Simulation summary

| formula | space group | theory | result |
|---|---|---|---|
| sodium magnesium cobalt oxide (Na3MgCo2O6) | C2, monoclinic | r2SCAN+U | minimum Co–O interatomic distance 1.92 Å; minimum Mg–O interatomic distance 2.05 Å; minimum Na–O interatomic distance 2.26 Å |
| Ti2ReB2 | P4/mbm | r²SCAN | smallest boron–boron separation d_min 1.82 Å; minimum Ti–B interatomic distance 2.37 Å; minimum Re–B interatomic distance 2.41 Å |
| Nb2CrRu intermetallic | Fm-3m, cubic | r²SCAN | minimum Nb–Cr interatomic distance 2.71 Å; minimum Nb–Ru interatomic distance 2.71 Å |
| radium tin iodide (Ra4SnI4) | C2/m, monoclinic | r2SCAN+rVV10 | minimum Ra–Sn interatomic distance 3.41 Å; minimum Ra–I interatomic distance 3.58 Å |